Computed values

compound & system & method & remark & lower end of the Ti–Ti bond-length range [Å] & maximum Ti–Ti bond length [Å] & Ti(surface)-Co(adsorbate) bond distance [Å] \\
\hline
bare Ti(0001) & surface Ti atom (bonded to 9 Ti, and to Co of the adsorbate; level with the adsorbate-free surface's top heavy atom) beside the adsorbed product of the step CoCp(CO)2 → Co(C5H5)(CO)* + CO*, coverage 0.84 per nm² & r2SCAN+rVV10 & the product may have lower forms & 2.72 & 3.05 & 2.39 \\